According to GGA-PBEsol, the band of the symmetric Mo-Cl stretch of Cl bonded to Mo and Rh (mixed with the Rh-Cl stretch of Cl bonded to Mo and Rh; one mode per cell) at the reacting site after the step MoCl5 → MoCl4* + Cl* on clean Rh(111) surface (1.0 nm² cell) (remark: such values missed their lab check in r2SCAN+rVV10; the product may have lower forms) has a band position (harmonic approximation) of 321 cm-1.
According to r2SCAN+rVV10, the band of the antisymmetric C-H stretch of CH3 bonded to Si (6 modes per cell) at the reacting site before the step O-SiMe3* + WF6 → O-WF5* + SiMe3F (earlier: SiMe3(NMe2) binds at O-H and loses NMe2 as HNMe2) on α-cristobalite SiO2(101) with 4.9 single silanols per nm² (1.6 nm² cell) (remark: such values missed their lab check in r2SCAN+rVV10) has an intensity-weighted ⟨ν̃_harm⟩ of 3094 cm-1, a fundamental frequency in the Morse oscillator model of 2968 cm-1 and a harmonic frequency ω of the deuterated analog (D for H) of 2288 cm-1.
According to r2SCAN meta-GGA, a Be-for-Ga substitution paired with a Be interstitial defect in wurtzite gallium(III) nitride [P6_3mc, #186] (charge +1, Cs symmetry, local vibrational mode: the 4th highest of 10, mostly of atoms other than the defect's Be and Be, in a phonon gap) (remark: its lab check passed, but had no case like this) has a harmonic wavenumber ν̃ of 510 cm-1.
According to GGA-PBEsol, the band of the symmetric C-H stretch of CH3 bonded to Si (one mode per cell) at the reacting site after the step SiH3CH3(g) → SiH2CH3* + H* (at the two atoms of one dimer (bare Si and bare Si)) on clean Si0.25Ge0.75(001) (2 × 1) (2.5 nm² cell) (remark: the product may have lower forms) has a band position (harmonic approximation) of 2951 cm-1.
At the rev-vdW-DF2 level, the band of the antisymmetric Si-O stretch of O bonded to C and Si (one mode per cell) at the reacting site after the step O-H* + SiPh(OMe)3 → O-SiPh(OMe)2* + MeOH on hydroxylated α-Al2O3(0001) surface with 15.3 bridging OH groups per nm² (1.4 nm² cell) (remark: such values missed their lab check in r2SCAN+rVV10; the product may have lower forms) shows a band position (harmonic approximation) of 753 cm-1.
At the r2SCAN+rVV10 level, the band of the skeletal bend at N bonded to two C and two Ir (mixed with the antisymmetric Ir-N stretch of N bonded to two C and two Ir; skeletal bend at Ir bonded to 9 Ir and N; the 2nd highest in wavenumber of 3 such; one mode per cell) at the reacting site before the step SiMe3* → SiMe2* + Me* (earlier: SiMe3(NMe2) dissociates at its bond to NMe2) on clean Ir(111) surface (1.0 nm² cell) (remark: such values missed their lab check in r2SCAN+rVV10) shows a band position (harmonic approximation) of 434 cm-1 and a harmonic frequency ω of the deuterated analog (D for H) of 386 cm-1.
According to rev-vdW-DF2, the band of the antisymmetric Sn-Cl stretch of Cl bonded to Sn (2 modes per cell) at the reacting site after the step SnCl4(g) → SnCl3* + Cl* (at two bonded surface atoms (bare Si and bare Si)) on otherwise H-covered Si(110) (1.3 nm² cell) (remark: the product may have lower forms) has an intensity-weighted ⟨ν̃_harm⟩ of 333 cm-1.
According to GGA-PBEsol, the band of the antisymmetric W-C stretch of C bonded to O and W (one mode per cell) at the reacting site before the step W(CO)5* → W(CO)4* + CO* (earlier: W(CO)6 dissociates at its bond to CO) on clean Ru(0001) surface (1.0 nm² cell) (remark: such values missed their lab check in r2SCAN+rVV10) has a band position (harmonic approximation) of 420 cm-1.
At the HSE06 at r2SCAN's lattice level, Ga on Si's site next to P on Ge's site in zinc-blende SiGe [F-43m] (an ordered alloy, charge 0, C3v symmetry, local vibrational mode: the highest of 4, 2-fold degenerate) shows a harmonic wavenumber for a supercell of 64 lattice sites with single-k-point sampling of 442 cm-1.
According to RPBE at r2SCAN's lattice, a P-for-Te substitution in zinc-blende cadmium telluride [F-43m, #216] (charge -1, Td symmetry, local vibrational mode: the only one, 3-fold degenerate) has a harmonic wavenumber for a supercell of 64 lattice sites with single-k-point sampling of 303 cm-1.
According to r2SCAN+rVV10, the band of the Al-O stretch of OH bonded to Al and In (mixed with the Al-O stretch of OH bonded to Al and Zn; one mode per cell) at the reacting site after the step O-AlCl2* + H2O → O-AlCl(OH)* + HCl (earlier: AlCl3 monomer binds at O-H and loses Cl as HCl) on amorphous InGaZnO4 surface model (OH coverage = 6.9 nm⁻²) (1.2 nm² cell) (remark: such values missed their lab check in r2SCAN+rVV10; one small patch, and a learned potential made the glass; noisy force constants; the product may have lower forms) has a band position (harmonic approximation) of 664 cm-1 and a harmonic frequency ω of the deuterated analog (D for H) of 670 cm-1.
According to r2SCAN+rVV10, a loss peak (mostly the antisymmetric C-H stretch of CH3 bonded to N) in the infrared difference spectrum (after less before, reacting groups only, field normal to the surface, 20 cm-1 line width) of the step NMe2* → MeN=CH2* + H* (earlier: NMe2 is adsorbed alone) on clean Mo(110) surface (1.1 nm² cell) (remark: such values missed their lab check in r2SCAN+rVV10; the product may have lower forms) has a band position (harmonic approximation) of 3028 cm-1.
At the rev-vdW-DF2 level, the band of the antisymmetric deformation of CH3 bonded to N (mixed with the umbrella of CH3 bonded to N; 12 modes per cell) at the reacting site after the step C-H* + Hf(NMe2)4 → C-Hf(NMe2)3* + HNMe2 on diamond(111) with one C–H bond at each surface C atom (0.9 nm² cell) (remark: the product may have lower forms) shows an intensity-weighted ⟨ν̃_harm⟩ of 1430 cm-1.
According to r2SCAN meta-GGA, a La monovacancy paired with a H interstitial defect in hexagonal lanthana (charge -2, C1 but nearly Cs symmetry, local vibrational mode: the 3rd highest of 3, a bend or wag of H across its bond to O) (remark: its lab check passed, but had no case like this; may lie within the host's longitudinal optical band) has a harmonic wavenumber ν̃ of 558 cm-1.
According to r2SCAN+rVV10, the band of the O-H stretch of OH bonded to Hf (one mode per cell) at the reacting site before the step O-H* + ZrCl4 → O-ZrCl3* + HCl on hydroxylated monoclinic HfO2(-111), with 2.3 terminal OH and 2.3 bridging OH per nm² (1.3 nm² cell) (remark: such values missed their lab check in r2SCAN+rVV10) has a band position (harmonic approximation) of 3811 cm-1, a fundamental frequency in the Morse oscillator model of 3625 cm-1 and a harmonic frequency ω of the deuterated analog (D for H) of 2774 cm-1.
According to rev-vdW-DF2, the band of the Zn-O stretch of OH bonded to Zn (one mode per cell) at the reacting site after the step O-H* + HfCl4 → O-HfCl3* + HCl on hydroxylated (0001) surface of wurtzite ZnO with 5.6 bridging OH groups per nm² (1.1 nm² cell) (remark: such values missed their lab check in r2SCAN+rVV10; the slab has an unscreened polarization field; the product may have lower forms) has a band position (harmonic approximation) of 457 cm-1.